Calculated properties

Compound, Space group, Case, Theory, Remark, Electron affinity [eV], experiment
MgCd₃SSe₃, "Cm, no. 8", "(010) facet, film 10.6 angstroms in thickness", PBEsol+D3(BJ), -, 4.26, -
ordered Cd₀.₅Hg₀.₅Te, "Pnma, no. 62", "(100) facet, film 11.6 angstroms in thickness", HSE, -, 4.02, -
La₃CuO₆, "P2/m, no. 10", "(110) facet, film 6.3 angstroms in thickness", r²SCAN, -, 4.02, -
In₅NP₂Sb₂, "R3m, no. 160", "(112̄0) facet, film 6.3 angstroms in thickness", HSEsol, doubtful: this k-mesh is coarse for a metal, 4.27, -
NbAsO5, P4/n, "(100) surface, 6.6 Å film", HSE12+SOC, -, 4.65, -
Mg2Sn2GeO8, C2/m, "(100) surface, 10.0 Å film", GGA-PBEsol, -, 4.25, -
Sr2LuNbO6, P21/c, "(010) surface, 8.7 Å film", HISS, -, 1.88, -
Rb2LiRhBr6, P-3m1, "(10-10) surface, 12.6 Å film", GGA-PBEsol, -, 3.70, -
Ge₃SSeTe, "Cm, no. 8", "(010) facet, film 5.9 angstroms in thickness", HSEsol, -, 4.18, -
h-boron nitride, "P6₃/mmc, no. 194", "2D sheet, number of layers: 3", rMGGAC, -, 0.81, "BN (cubic, F-43m): electron affinity = -0.3 eV"
K₂AgCoH₆, "P3̄m1, no. 164", "(112̄0) facet, film 8.4 angstroms in thickness", BLYP, -, 2.18, -
Hf₂FePtSb₂, "I4̄2d, no. 122", "(110) facet, film 10.9 angstroms in thickness", mTASK, -, 3.24, -